We ran PET-OMat-S (machine-learned potential) on a (110) slab of intermetallic Co3Zn (P4/mmm) (thickness t = 8.9 Å) and found that its γ_surf is 2.05 J/m^2.